formula  symmetry  system  method  calculated minimum direct energy gap [eV]
Pb2TiSnO6  Pmm2  +1.5% biaxial strain in the (010) plane  r²SCAN0  4.044